According to r²SCAN, Ru 3d core electrons in Y13Ru2 [#2] (reference: ruthenium, in space group 194) has a binding energy from the Fermi level of 279.20 eV, a binding energy shift of -0.80 eV, an initial state part of the shift of -1.15 eV and a screening part of the shift of 0.35 eV.